Simulation summary

InZrN (P3m1, #156) was studied in r²SCAN, where its formation energy equals -1.17 eV per atom.
K$_{4}$Ba$_{4}$Ti$_{3}$SnRu$_{4}$O$_{24}$ (P-43m, #215) was studied in r²SCAN, where its largest atomic moment equals 1.44 μB, its magnetisation equals 0.00 T and its lead of parallel spins over the best other order equals -94 meV per magnetic atom.
Within r2SCAN+U, MoO$_{3}$ (Im-3, #204) (nonmagnetic calculation) is found to have a shear modulus of 84.7 GPa and a Young's modulus of 165 GPa.
Mg$_{2}$FeAlMo$_{2}$O$_{8}$ (Pmma, #51) was studied in r2SCAN+U, where its formation energy equals -2.45 eV per atom.